formula, symmetry, case, theory, remark, result
TaCr2C2N, No. 38, -, HSE, -, density of states within about 0.4 eV of the Fermi level 0.156 states/eV per atom
Y10PN, No. 10, -, r2SCAN+SOC, -, density of states within about 0.4 eV of the Fermi level 1.183 states/eV per atom
Ba2Sr2ZnCd, No. 38, -, vdW-DF-C09, -, density of states within about 0.4 eV of the Fermi level 0.778 states/eV per atom; energy of mixing from Ba4ZnCd and Sr4ZnCd in the Cmmm structure -3.218 meV/atom
ZnCuIr4Sn4, No. 12, -, HSE, -, density of states within about 0.4 eV of the Fermi level 0.353 states/eV per atom; energy of mixing from ZnIr2Sn2 and CuIr2Sn2 in the P-3m1 structure -2.443 meV/atom
LaYZnAl, No. 44, -, AM05, -, density of states within about 0.4 eV of the Fermi level 0.794 states/eV per atom
HfTiTe4, Imm2, -, r²SCAN, doubtful: the cell's symmetry or starting geometry may have kept it from a lower structure, density of states within about 0.4 eV of the Fermi level 0.515 states/eV per atom
In3N2P, No. 156, under uniaxial strain of +1% in the [11-20] direction, r2SCAN+D4, -, "density of states within about 0.4 eV of the Fermi level 0.063 states/eV per atom; energy relative to the unstrained cell 0.630 meV/atom; uniaxial stress, positive in tension 1.109 GPa"
Mg4NbSO4, No. 87, -, GGA-PBEsol, -, density of states within about 0.4 eV of the Fermi level 0.374 states/eV per atom; shear modulus (Hill average) 73.04 GPa; Young's modulus (Hill average) 186.0 GPa; elastic constant C11 249.7 GPa; elastic constant C12 89.07 GPa; elastic constant C13 60.85 GPa